Simulation summary

* V2MoO8 in C2/m: SCAN+rVV10 (remark: doubtful: it includes the strain energy of another functional's geometry) formation enthalpy -2.35 eV atom⁻¹
* S4Se6Sn5 in C2/m, No. 12: r2SCAN+D3(BJ) formation enthalpy -0.49 eV atom⁻¹
* CdGa4Se7 in C2/c, No. 15: AM05 (remark: doubtful: it includes the strain energy of another functional's geometry) formation enthalpy -0.51 eV atom⁻¹
* HfTi2S6 in C2/m: r2SCAN+D3(BJ) formation enthalpy -1.67 eV atom⁻¹
* AgBa2NiSb2 in P-6m2, No. 187: MACE-MPA-0 (machine-learned potential) formation enthalpy -0.67 eV atom⁻¹
* Zn7InN2 in P4/mmm: DFT (r2SCAN) (remark: doubtful: it includes the strain energy of another functional's geometry) formation enthalpy 0.24 eV atom⁻¹
* GeNi2Si in P4/nmm, No. 129: hybrid DFT (HSE06) (remark: doubtful: it includes the strain energy of another functional's geometry) formation enthalpy -0.36 eV atom⁻¹
* CuPt in Pm-3m, No. 221: PET-OMat-S (machine-learned potential) formation enthalpy -0.10 eV atom⁻¹
* As3SnZn2 in Cm, No. 8, Cm order: hybrid DFT (HSE06) (remark: doubtful: it includes the strain energy of another functional's geometry) formation enthalpy -0.15 eV atom⁻¹
* CuFe2PdTe8 in C2/m, No. 12: DFT (r2SCAN) (remark: doubtful: it includes the strain energy of another functional's geometry) formation enthalpy -0.06 eV atom⁻¹
* In2Al6N4Sb3As in Cm: MS-PBEl (remark: doubtful: it includes the strain energy of another functional's geometry) formation enthalpy -0.30 eV atom⁻¹
* Sc4Zn5Zr in P4/mmm, No. 123: rev-vdW-DF2 (remark: doubtful: it includes the strain energy of another functional's geometry) formation enthalpy -0.37 eV atom⁻¹
* Mn3Zn11 in Immm, No. 71: MACE-MPA-0 (machine-learned potential) formation enthalpy 0.02 eV atom⁻¹
* Nb4Ni3Rh in Pmmm, No. 47: hybrid DFT (HSE06) formation enthalpy -0.20 eV atom⁻¹
* divanadium pentasulfide in Pmmn, No. 59: r2SCAN+D3(BJ) formation enthalpy -0.68 eV atom⁻¹
* Ba2CoCuN in P4/mmm, No. 123: hybrid DFT (HSE06) (remark: doubtful: it includes the strain energy of another functional's geometry) formation enthalpy -0.12 eV atom⁻¹
* AlFe3Ge2 in P6/mmm, No. 191, spins ferromagnetic: rMS-RPBEl (remark: doubtful: it includes the strain energy of another functional's geometry) formation enthalpy -0.19 eV atom⁻¹
* Be2Mg2PbTe5 in R3m, No. 160: DFT (PBEsol) formation enthalpy -0.39 eV atom⁻¹
* S2SeTeTi2 in Cm, No. 8: r2SCAN+rVV10 formation enthalpy -1.34 eV atom⁻¹
* Co3Nb2NiSi6 in R3m, No. 160: DFT (r2SCAN) formation enthalpy -0.32 eV atom⁻¹
* GeIn2O6Zn in P-6m2, No. 187: DFT (LDA) formation enthalpy -1.68 eV atom⁻¹
* GeN4SiSn2 in I-4, No. 82: PET-OMAD-S (machine-learned potential) formation enthalpy -0.08 eV atom⁻¹
* calcium sulphate in I4_1/a, No. 88: DFT (PBEsol) formation enthalpy -2.28 eV atom⁻¹ [expt.: CaSO4 (anhydrite, Cmcm): formation enthalpy -342.4 kcal/mol (298 K)]
* CdGeRb4SnZn in Cm, No. 8: hybrid DFT (HSE06) formation enthalpy -0.15 eV atom⁻¹